Within r2SCAN+rVV10, Cs2MgI4 in I4/mmm, #139 is found to have a mean atomic volume of 45.0 Å^3/atom.

Within hybrid DFT (HSE06), LuCuS2 in Pnma, #62 is found to have an enthalpy of formation of -1.55 eV atom⁻¹.